First-principles data

## amorphous GaF3, reaction Ga(HCOO)* + 2 F* → Ga vacancy + GaF2(HCOO)(g) at a top Ga atom (originally bonded to 5 F), periodic surface cell, 1.39 nm² in area
RPBE//r2SCAN+rVV10 results
remark: not checked against measurements; one site of one small amorphous model
energy cost of releasing the etch product from the surface into the gas phase: 1.24 eV